Calculated properties

## tetragonal LaIrGe3 (lanthanum iridium germanide) in I4mm, no. 107, element: La
PBEsol, harmonic results
single-axis r.m.s. vibration amplitude of lanthanum at 298 K calculated with the PBEsol functional: 0.086 angstrom

## tetragonal LaMg2Si2 (lanthanum magnesium silicide) in I4/mmm, no. 139, element: La
PBEsol, harmonic results
single-axis r.m.s. vibration amplitude of lanthanum at 298 K calculated with the PBEsol functional: 0.081 angstrom